strontium orthostannate (Sr2SnO4) (Pbam), absolute temperature 600 K by r²SCAN -> cubic forces at classical thermal displacements percent of harmonic 24, four phonon percent of heat carrying phonons scattering 9, tunnelling percent of conductivity 10
AuP (Imma), absolute temperature 300 K by r²SCAN -> median speed (heat carriers along the best direction) 1.7 km/s, median lifetime (heat carriers along the best direction) 46 ps
BGGS (BaGa2GeS6) (P1), absolute temperature 300 K by r²SCAN -> median free path (heat carriers) 18 nm, median speed (heat carriers) 1.9 km/s, median lifetime (heat carriers) 7.2 ps
CaInF3 (R3m) by r²SCAN -> elastic constant (C11) 82.6 GPa, elastic constant (C12) 45.4 GPa, elastic constant (C13) 29.0 GPa, elastic constant (C33) 31.9 GPa, elastic constant (C44) 23.5 GPa, elastic constant (C14) 5.2 GPa
GaSiAsSe (P3m1) by r2SCAN+rVV10 and r2SCAN -> largest shear thickness coupling k2 0.2 %, largest clamped film e31f 0.07 C/m², largest harvesting figure 0.09 GPa
AgAlSi3O8 (P-1) by r²SCAN -> highest phonon frequency 1219 cm-1, highest longitudinal phonon frequency at gamma 1219 cm-1, mean phonon frequency 503 cm-1, Debye temperature of the mean phonon frequency 964 K, widest phonon gap 161 cm-1, zero point energy 93.5 meV/atom
NiLaTeO6 (C2) by r2SCAN+U and HSE06 -> elastic constant (C11) 238 GPa, elastic constant (C12) 110 GPa, elastic constant (C13) 96.0 GPa, elastic constant (C22) 255 GPa, elastic constant (C23) 94.0 GPa, elastic constant (C33) 191 GPa
Ta5Sb4 (I4/m) by PBEsol + SOC -> resistivity at 300 K 52.0 μΩ cm